Simulation summary

crystal  space group  method  lattice parameter a [Å]  b lattice parameter [Å]  lattice constant c [Å]
Na3Li3Cl4I2  P2/m  DFT-PBEsol  6.931  3.996  9.692